When a (110) slab of Li4Sc3Zr7Ir8Cu3Sn6Sb4 [Pm, no. 6] is calculated with r²SCAN (remark: may be polar), the surface energy is 1.70 J/m².
When a (001) slab of KBa3MgTa3N8 [P21/c, no. 14] is calculated with r²SCAN, the surface energy is 1.22 J/m².
When the (221) surface of MoRe2Al [Fm-3m] is calculated with r²SCAN, the surface energy is 2.99 J/m².
When a (010) slab of Li2Mg2Nb5Ir5Zn4Ga2 [Imm2, no. 44] is calculated with r²SCAN (remark: may be polar), the surface energy is 1.95 J/m².